{"formula": "FeGe2", "sg": "P42/mnm", "case": "neutral C interstitial, 24-atom cell, Ge-rich", "xc": "LDA", "E_form [eV]": 2.98}
{"formula": "MgIn2Po4", "sg": "I-4, no. 82", "case": "V(In)^{0} (site 2 of 2), relative to the pure elements, supercell of 35 atoms", "xc": "LAK", "remark": "doubtful: it includes the strain energy of another functional's geometry", "E_form [eV]": 2.39}
{"formula": "Co2Ga3", "sg": "P-3m1, no. 164", "case": "Ga(i)^{0}, Ga-rich limit, 30-atom supercell", "xc": "HSE06", "remark": "doubtful: it includes the strain energy of another functional's geometry", "E_form [eV]": -1.00}
{"formula": "Mg4Pt2Ag", "sg": "R-3m, no. 166", "case": "Ag(i)^{0}, relative to the pure elements, supercell of 28 atoms", "xc": "PBEsol", "E_form [eV]": -0.20}
{"formula": "PtAl4Si", "sg": "R-3m, no. 166", "case": "Si(i)^{0}, relative to the pure elements, supercell of 24 atoms", "xc": "optB88-vdW", "remark": "doubtful: it includes the strain energy of another functional's geometry", "E_form [eV]": 2.07}
{"formula": "Al6N2P3As", "sg": "Cm, no. 8", "case": "Li(i)^{0}, relative to the pure elements, supercell of 36 atoms", "xc": "HSE06", "remark": "doubtful: it includes the strain energy of another functional's geometry", "E_form [eV]": 0.65}
{"formula": "NbVGe2Sb2", "sg": "P4mm, no. 99", "case": "neutral vanadium on the Nb site, relative to the pure elements, supercell of 24 atoms", "xc": "LDA", "remark": "doubtful: it includes the strain energy of another functional's geometry", "E_form [eV]": 0.80}
{"formula": "U4Re7Si6", "sg": "Im-3m, no. 229", "case": "V(U)^{0}, relative to the pure elements, supercell of 34 atoms", "xc": "r2SCAN", "E_form [eV]": 4.02}
{"formula": "In7P3As4", "sg": "Imm2, no. 44", "case": "Cu(i)^{0}, relative to the pure elements, supercell of 28 atoms", "xc": "r2SCAN+rVV10", "remark": "doubtful", "E_form [eV]": 1.75}
{"formula": "Fe5Co7Pt2", "sg": "C2/m", "case": "neutral Fe-on-Co antisite (next to 6 Co, 7 Fe and 1 Pt), 28-atom cell, from the pure elements", "xc": "HSE06", "remark": "doubtful: it includes the strain energy of another functional's geometry", "E_form [eV]": 0.63}
{"formula": "YInAl2N4", "sg": "I-4, no. 82", "case": "V(Y)^{0}, relative to the pure elements, supercell of 40 atoms", "xc": "HSE06", "remark": "doubtful: it includes the strain energy of another functional's geometry", "E_form [eV]": 8.96}
{"formula": "Nb2W2STe7", "sg": "P3m1, no. 156", "case": "Te(i)^{0}, relative to the pure elements, supercell of 36 atoms", "xc": "HSE06", "remark": "doubtful: it includes the strain energy of another functional's geometry", "E_form [eV]": 2.02}
{"formula": "Zr6MnIn2", "sg": "P-62m", "case": "neutral In-on-Zr antisite (14-fold site), 27-atom cell, from the pure elements", "xc": "r2SCAN", "E_form [eV]": 0.00}
{"formula": "Ba3Sc2O7", "sg": "I4/mmm, no. 139", "case": "V(Ba)^{0} (12-fold site), relative to the pure elements, supercell of 24 atoms", "xc": "PBEsol", "E_form [eV]": 9.58}
{"formula": "SrLaAuSTe2", "sg": "Cmcm, no. 63", "case": "La(Au)^{0}, relative to the pure elements, supercell of 36 atoms", "xc": "HSE06", "remark": "doubtful: it includes the strain energy of another functional's geometry", "E_form [eV]": -0.21}
{"formula": "Mg4IrCu3", "sg": "P4/mmm, no. 123", "case": "V(Ir)^{0}, relative to the pure elements, supercell of 32 atoms", "xc": "PET-OMat-S (machine-learned potential)", "E_form [eV]": 0.97}
{"formula": "Na2UTe2O10", "sg": "C2/m", "case": "neutral Na interstitial, 30-atom cell, from the pure elements", "xc": "PBEsol", "E_form [eV]": -2.20}
{"formula": "WSi4C5", "sg": "R3m, no. 160", "case": "V(Si)^{0} (site 2 of 4), relative to the pure elements, supercell of 40 atoms", "xc": "r2SCAN", "E_form [eV]": 6.75}
{"formula": "In2STe2", "sg": "Fdd2", "case": "neutral In vacancy, 30-atom cell, from the pure elements", "xc": "r2SCAN", "E_form [eV]": 2.34}
{"formula": "ZrSe2", "sg": "P63/mmc, no. 194", "case": "V(Zr)^{0} (site 2 of 2), Se-rich limit, 36-atom supercell", "xc": "MS-PBEl", "remark": "doubtful: it includes the strain energy of another functional's geometry", "E_form [eV]": 0.68}
{"formula": "glaserite-type K3NaMo2O8", "sg": "P-3m1, no. 164", "case": "V(O)^{0} (2-fold site), relative to the pure elements, supercell of 42 atoms", "xc": "PBEsol", "E_form [eV]": 4.85}
{"formula": "Ti3Ru2Au", "sg": "P4/mmm", "case": "neutral Au vacancy, 24-atom cell, from the pure elements", "xc": "PBEsol", "E_form [eV]": 1.95}
{"formula": "BaGeOsO6", "sg": "P312, no. 149", "case": "Ge(i)^{0}, relative to the pure elements, supercell of 27 atoms", "xc": "MACE-MPA-0 (machine-learned potential)", "E_form [eV]": -0.89}
{"formula": "CaPt4Ag", "sg": "F-43m, no. 216", "case": "V(Pt)^{0}, relative to the pure elements, supercell of 24 atoms", "xc": "PBEsol", "E_form [eV]": 1.88}